Calculated properties

MgTl2P2 [P63/mmc] | GGA-PBEsol | lowest optical-branch frequency at the BZ center (negative for an imaginary mode) 17.15 1/cm
Be2Hf [P6/mmm], uniaxial strain ∥ [11-20]: +2.25% | GGA-PBEsol | lowest optical-branch frequency at the BZ center (negative for an imaginary mode) 365.5 1/cm
CoPt2Cu3 [Pmmm] | PET-OMat-S (machine-learned potential) | lowest optical-branch frequency at the BZ center (negative for an imaginary mode) 62.31 1/cm
Ag2CaCl4 [C2/m] | PET-OMAD-S (machine-learned potential) | lowest optical-branch frequency at the BZ center (negative for an imaginary mode) 33.78 1/cm
CrMnSb2O8 [Cmmm] | PET-OMat-S (machine-learned potential) | lowest optical-branch frequency at the BZ center (negative for an imaginary mode) 91.98 1/cm
TaMnGa [I4mm] | MACE-MPA-0 (machine-learned potential) (remark: doubtful: it relaxed to a cell whose proportions differ from the given one's by over 8%) | lowest optical-branch frequency at the BZ center (negative for an imaginary mode) 86.34 1/cm
CO2 [P42/mnm], at 4 GPa | LDA | lowest optical-branch frequency at the BZ center (negative for an imaginary mode) 159.5 1/cm
Mn4FeRu3Ni4Al4 [P-43m] | MACE-MPA-0 (machine-learned potential) | lowest optical-branch frequency at the BZ center (negative for an imaginary mode) 110.1 1/cm